Q: What does r²SCAN on HSE06 geometries give for a missing indium atom in zinc-blende indium phosphide in F-43m (charge 0, spin 1/2, about Cs symmetry, nucleus: P with 4 In at 2.54 to 2.60 Å, 2.6 Å from the atom with the most spin, mean of 2 alike) (remark: a lower, rearranged state exists; the state is in doubt; the isotropic part lacks core polarization)?
A: The ³¹P Fermi contact hyperfine constant is 172 MHz and the ³¹P dipolar HFC A_dip (A∥ = A_iso + 2A_dip) is 16.3 MHz.

Q: What does HSE give for a missing phosphorus atom in zinc-blende gallium phosphide (charge -2, spin 1/2, about C2 symmetry, nucleus: P with 4 Ga at 2.36 to 2.39 Å, 6.39 Å from the atom with the most spin, mean of 2 alike) (remark: this charge is never the stable one; the isotropic part lacks core polarization)?
A: The ³¹P Fermi contact hyperfine constant is 66.3 MHz and the ³¹P dipolar HFC A_dip (A∥ = A_iso + 2A_dip) is 2.94 MHz.